Task: estimate the MACE-MPA-0 (machine-learned potential) result for CdZn4O5 (I-4).
Answer: cell volume per atom 13 Å³ per atom